Computed values

Crystal; Symmetry; Case; Method; Remark; Be 1s BE shift referenced to the beryllium-on-gallium defect with charge -1 [eV]
wurtzite gallium nitride; P63mc; complex formed by a substitutional scandium impurity at the gallium site and a substitutional beryllium impurity at the gallium site, charge -1, atom: Be with 4 N at 1.79 to 1.88 Å, part of the defect; r2SCAN ΔSCF; such values missed their lab check, which had only other elements; -0.03